cubic K2Pb2O3 (I213) by r2SCAN+rVV10 -> computed band gap E_g 1.87 eV
orthorhombic MgCdSe2 (Pmc21) by DFT (PBEsol) -> computed band gap E_g 1.50 eV
MgCdHf2O6 (Amm2) by r2SCAN+D3(BJ) -> computed band gap E_g 4.01 eV
monoclinic InGaB3P5 (Cm) by DFT (LDA) (remark: doubtful: the gap is so narrow that the bands may be crossed or inverted) -> computed band gap E_g 0.07 eV
tetragonal B2PAs (I-42d) by DD-r2SCANH -> computed band gap E_g 1.88 eV
monoclinic NaIn2GaI4 (P2/m), -1.5% uniaxial strain along [001] by rev-vdW-DF2 -> computed band gap E_g 1.40 eV
hexagonal LaRh3Ga2 (P6/mmm) by hybrid DFT (HSE06) -> computed band gap E_g 0.00 eV
tetragonal CsRbTe (P4/nmm), -1.5% biaxial strain in the (001) plane by DD-RSH-CAM -> computed band gap E_g 3.71 eV
rhombohedral Cs3Sc2AlSb3H3 (R3) by HISS+SOC -> computed band gap E_g 2.37 eV
LaCuGe (P-6m2) by r2SCAN+SOC -> computed band gap E_g 0.00 eV
orthorhombic Ni5Al3 (Cmmm), +3% biaxial strain in the (010) plane by HSE12s -> computed band gap E_g 0.00 eV
tetragonal Rb2Cd2F4BrCl (I4mm) by hybrid DFT (HSE06) -> computed band gap E_g 4.52 eV
half-Heusler MgPtSb by GW (G0W0 from PBE) -> computed band gap E_g 0.00 eV
monoclinic ScYAl2N4 (P2/m), on the lattice of ScInAl2N4 by optB88-vdW -> computed band gap E_g 0.56 eV
trigonal V5WC3 (P3m1), on the lattice of Nb5WC3 by hybrid DFT (HSE06) -> computed band gap E_g 0.00 eV
orthorhombic PbO2 (Pnnm), at 4.5 GPa by HISS -> computed band gap E_g 1.32 eV [experiment: PbO2 (β, P42/mnm) at ambient pressure: optical gap 1.7 eV]
rhombohedral LaC3O6H3 (R3m), on the lattice of LuC3O6H3 by DD-RSH-CAM -> computed band gap E_g 8.01 eV
monoclinic HfSnSe4 (Cm) by HSE06+D3(BJ) -> computed band gap E_g 1.05 eV
tetragonal AgInSn2 (P4/mmm) by r2SCAN+rVV10+SOC -> computed band gap E_g 0.00 eV
hexagonal TaVB4 (P6/mmm), 1 + 1 superlattice by WC -> computed band gap E_g 0.00 eV
rhombohedral BeCd3S2Se2 (R3m), -0.5% biaxial strain in the (10-10) plane by BEEF-vdW -> computed band gap E_g 0.81 eV
hexagonal WMoCrC3 (P-6) by hybrid DFT (HSE06) -> computed band gap E_g 0.00 eV
RbNbS2 (P-6m2), on the lattice of KNbS2 by HSE03 -> computed band gap E_g 0.99 eV
cubic Mg3Al (Fm-3m) by hybrid DFT (HSE06) -> computed band gap E_g 0.00 eV